Compound & Space group & Functional & Result \\
\hline
SrNi3(CO3)4 & R32 & r²SCAN+U & hole mass (in the ab plane) 2.2 m_e; hole mass (along c) 5.7 m_e \\
SrCrCuAs2 & I-4m2 & r²SCAN & field gradient Vzz (Sr) -0.40 ×10²¹ V/m²; field gradient's asymmetry (Sr) 0.00; quadrupole coupling size (Sr) 2.95 MHz; highest NQR line (Sr) 0.492 MHz; field gradient Vzz (Cr) 1.97 ×10²¹ V/m²; field gradient's asymmetry (Cr) 0.00 \\
Na2TbAcSe4 & P2/m & r²SCAN+rVV10 & nearest neighbours (Tb–Se) 2.90 Å; nearest neighbours (Na–Se) 2.99 Å; nearest neighbours (Ac–Se) 3.06 Å \\
Sr4BiO(PO4)3 & P21/m & r²SCAN & gap slope with pressure 31.0 meV/GPa; calculated gap slope with log volume -2.49 eV; calculated least direct gap slope with log volume -2.25 eV; hydrostatic bulk modulus 80.1 GPa \\
VPt2Ag & P4/mmm & r²SCAN & states at Fermi level with spin-orbit coupling 0.69 per eV per atom \\
Mg2RhPt5 & Pbam & r²SCAN & unscreened plasma energy of free electrons 5.64 eV; least unscreened plasma energy over polarisations 5.48 eV; lowest plasmon 20.09 eV; plasmonic quality −ε1/ε2 at 633 nm 0.67; sunlight absorbed by an opaque piece 28 %; daylight through a 10 nm film 19 % \\
VRhPt & C2/m & r²SCAN with spin–orbit coupling & magnetic anisotropy constant 0.59 MJ/m³; magnetic anisotropy energy 0.16 meV per magnetic atom \\
epsilon-titanium dihydride & - & r²SCAN & states at the Fermi level 0.29 per eV per atom \\
CoNi8Cu2 & C2/m & r²SCAN & quadrupole coupling size (Cu) 1.94 MHz; highest NQR line (Cu) 1.07 MHz \\
La6MgGa2 & Immm & r²SCAN & net magnetic moment 0.07 μB per atom \\
TlAg2NiF8 & P2/m & r²SCAN+U & electrons per atom (filled shells, Ni 3d) 8.1; band centre from the valence band top (filled shells, Ni 3d) -2.86 eV; electrons per atom (filled shells, F 2p) 5.7; band centre from the valence band top (filled shells, F 2p) -4.15 eV \\
ScZrFeNi & F-43m & r²SCAN & net magnetic moment 0.28 μB per atom \\
ZrCu4Al2 & P21/m & r²SCAN & interband ε2 (3 eV) 15; interband ε2 (5 eV) 8.8 \\
BaCu3Si2 & C2/m & r²SCAN & plasma frequency 4.12 eV; rms Fermi velocity 5.27 ×10⁵ m/s; resistivity times mean free path 16.4 ×10⁻¹⁶ Ω m²; lowest plasma frequency 2.59 eV; highest plasma frequency 5.76 eV; resistivity times mean free path along best axis 8.90 ×10⁻¹⁶ Ω m² \\
Na4Y3TiS8 & R-3m & r²SCAN & nearest neighbours (Ti–S) 2.59 Å; nearest neighbours (Y–S) 2.72 Å; nearest neighbours (Na–S) 2.86 Å \\
Sr2CaPt & Cmcm & r²SCAN+rVV10 & permittivity at 633 nm (ε1) -6.4; permittivity at 633 nm (ε2) 9.4 \\
C6H14Cl4N4 & Pnnm & r²SCAN+rVV10 & elastic constant (C11) 37.0 GPa; elastic constant (C12) 23.2 GPa; elastic constant (C13) 7.9 GPa; elastic constant (C22) 45.5 GPa; elastic constant (C23) 21.4 GPa; elastic constant (C33) 51.3 GPa \\
Ti6VIr5 & Cmmm & r²SCAN & elastic constant (C11) 347 GPa; elastic constant (C12) 179 GPa; elastic constant (C13) 183 GPa; elastic constant (C22) 352 GPa; elastic constant (C23) 179 GPa; elastic constant (C33) 294 GPa \\
Ag4In3 & I4/mmm & r²SCAN & plasma frequency 6.91 eV; rms Fermi velocity 11.2 ×10⁵ m/s; resistivity times mean free path 12.4 ×10⁻¹⁶ Ω m²; lowest plasma frequency 6.32 eV; highest plasma frequency 7.19 eV; resistivity times mean free path along best axis 11.3 ×10⁻¹⁶ Ω m² \\
La6IrCl11 & C2/m & r²SCAN+rVV10 & electron density of states mass 7.5 m_e; effective density of conduction states at 300 K 5.2e+20 per cm³; distance to the next conduction band 0.20 eV; hole mass 5.0 m_e; hole density of states mass 6.3 m_e; effective density of valence states at 300 K 4e+20 per cm³ \\
Sc3Hf3FeAs2 & P-62m & r²SCAN & formation energy -0.70 eV per atom \\
ytterbium selenite fluoride (Yb(SeO3)F) & P21/c & r²SCAN & hole mass (at 25° from the normal to the ab plane) 1.4 m_e; hole mass (at 25° from a) 7.1 m_e; hole mass (along b) 8.0 m_e \\
Ir3Se8 & R-3 & r²SCAN & shear modulus 62.9 GPa; Young's modulus 155 GPa; Poisson ratio 0.23; density 9.21 g/cm³; hydrostatic bulk modulus 96.4 GPa; universal anisotropy index 0.50 \\
PtAuGa4 & P4/mmm & r²SCAN & states at the Fermi level per eV per atom of its element (Pt 5d) 0.21; states at the Fermi level per eV per atom of its element (Au 5d) 0.093; states at the Fermi level per eV per atom of its element (Ga 4s) 0.11; states at the Fermi level per eV per atom of its element (Ga 4p) 0.31 \\